DFT results

At the HSE06+MBD-FI (on r2SCAN+D4's structures, with its gain from restacking) level, rhombohedral Ta4Se9 (tantalum selenide) (space group R3m) (scheme: MBD-FI, parts: layers) shows an exfoliation energy E_exf from HSE06 with the MBD-FI dispersion correction of 15.7 meV/Å^2.